Simulation summary

Fe13Ga9 (C2/m, No. 12) by DFT (r2SCAN) → plasma frequency 3.87 eV, rms Fermi velocity 4.29 ×10⁵ m/s, resistivity times mean free path 18.7 ×10⁻¹⁶ Ω m², lowest plasma frequency 3.77 eV, highest plasma frequency 4.03 eV, resistivity times mean free path along best axis 17.2 ×10⁻¹⁶ Ω m²
TiFe4Rh (F-43m, No. 216) by DFT (r2SCAN) → volume 13.0 Å³ per atom